compound & space group & case & theory & remark & result \\
\hline
bare anatase TiO2(101) & - & recoil ejection of O from the surface, kick along the outward normal to the O atom, which has 3 O-Ti bonds to the surface and lies 0.64 Å below the highest atom, 1.16 nm² cell at 0 K, one trajectory after a recoil of 10.32 eV & r2SCAN molecular dynamics & - & rise of the O (at 59.15 fs) 3.54 Å \\
α-quartz SiO2 & - & F substituting for O (FO), charge +1, atom: Si with 3 O at 1.57 to 1.58 Å and 1 F at 1.77 Å, 1.8 Å from the defect & HSE06 ΔSCF on r2SCAN geometries & such values missed their lab check; the frozen core may make Si's shifts 10 to 20% too large & core-level Si 2p binding-energy shift (relative to the perfect crystal) 2.25 eV \\
gaseous Re(OMe)⁻ & - & sextet, anion of: methoxorhenium & ωB97X-D3(BJ) & - & Re-O distance 2.045 Å \\
H3O⁺-mediated Si–C bond hydrolysis in SiF3–CH3 (low-k SiCOH cluster model) in aqueous solution & - & 1 M etchant, 3 more waters treated explicitly, associative channel & DLPNO-CCSD(T)/CBS//B3LYP-D4 plus ωB97M-V/SMD solvation & this method missed its lab check; probably too high, as the hydronium must stay beside the bond & Gibbs energy of the fourth transition state relative to the separated reactants (Si-O forms, Si-C breaks and 3 H transfers, 25 °C) 198.6 kJ/mol; Gibbs energy of the product complex relative to the separated reactants (25 °C) -28.4 kJ/mol \\
wurtzite ZnO & P63mc & Au on Zn's site, charge +2, spin 1/2, about Cs symmetry, nucleus: O with 3 Zn at 1.95 to 2.06 Å and 1 Au at 2.01 Å, 3.48 Å from the atom with the most spin, mean of 2 alike & HSE06 & - & isotropic ¹⁷O hyperfine coupling a -4.02 MHz; axial ¹⁷O hyperfine coupling b (A∥ = a + 2b) -9.37 MHz; quadrupole coupling eQVzz/h of ¹⁷O -6.51 MHz; field-gradient asymmetry η 0.33; net spin on the atom (in its Voronoi cell) 0.047 electrons; net s spin on the atom (in its PAW sphere) 0.001 electrons \\
the reaction Ir(EtCp)(cod)* → Ir(cod)* + (EtCp)* on Al/Ir-terminated IrAl(110) & - & cod: 1,5-cyclooctadiene & r2SCAN+rVV10//rev-vdW-DF2 & the same calculation in rev-vdW-DF2 missed its lab check; the saddle is mainly another motion than the bond's breaking & activation barrier from the adsorbed reactant 1.06 eV; energy of the transition state relative to the gas-phase reactant -0.09 eV \\
the reaction CH3CH2OH* → CH2CH2OH* + H* on Ru(0001) precovered with 1.9 (EtCp) per nm² & - & 1.59 nm² cell & RPBE//rev-vdW-DF2 & it binds differently on the clean surface; the clean surface's cell may differ in width & energy of the transition state less that on the clean surface, both relative to the gas 1.12 eV \\
an O vacancy with added N near the interface of amorphous HfO2 on amorphous InGa3Zn2O8 & - & 1.0 Å into the amorphous HfO2 from interface 1 & HSE06 & one site in one model; not checked against measurements & binding energy (positive if bound) relative to a free N atom (charge 0 before and after) 5.96 eV \\
gas-phase reaction ZnMe2(py) → ZnMe2 + pyridine & - & py: pyridine & ωB97M-V//PBE0-D3(BJ) & not checked against measurements & bond dissociation enthalpy at 298 K 38.6 kJ/mol; Gibbs energy of reaction at 298 K and 1 bar -6 kJ/mol; Gibbs energy of reaction at 500 K and 1 bar -37 kJ/mol; Gibbs energy of reaction at 700 K and 1 bar -68 kJ/mol \\
w-AlN & - & interstitial Fe (Fe_i), defect charge of +2 & PBEsol & - & distance from Fe to N (the 3 nearest N) 2.07 Å; stretching force constant between Fe and N (the 3 nearest N) 6.2 eV/Å²; distance from Fe to N (the 4th to 6th nearest N) 2.15 Å; stretching force constant between Fe and N (the 4th to 6th nearest N) 2.8 eV/Å²; distance from Fe to Al (the 3 nearest Al) 2.18 Å; stretching force constant between Fe and Al (the 3 nearest Al) 11.1 eV/Å² \\
the gas-phase ion-pair formation e⁻ + ReF3 → ReF2⁺ + F⁻ + e⁻ & - & - & CCSD(T)//ωB97X-D3(BJ) & not checked against measurements & thermochemical threshold energy at 0 K 10.41 eV \\
cleavage of one Al–Cl bond of Al(acac)Cl2* to yield Al(acac)Cl* and Cl* on the Al/Rh-terminated (110) surface of RhAl & - & acac: acetylacetonate & rev-vdW-DF2 & this method missed its lab check & activation barrier from the adsorbed reactant 0.38 eV; energy of the transition state relative to the gas-phase reactant -1.27 eV \\